First-principles data

compound & system & method & remark & H$_{rel}$ (298 K, separated reactants as zero) [kJ/mol] \\
\hline
gas-phase ligand-exchange intermediate (reactants BBr$_{3}$ + AlI$_{3}$, products BBr$_{2}$I + AlBrI$_{2}$) & singlet state, old and new bonds both present & r2SCAN-D4//ωB97X-D3(BJ) & not checked against measurements & -15.6 \\
an intermediate of the gas-phase ligand exchange TiHCl3 + BH3 → TiH2Cl2 + BH2Cl & singlet, with both the old and the new bonds & PBE0-D3(BJ)//ωB97X-D3(BJ) & not checked against measurements & -101.8 \\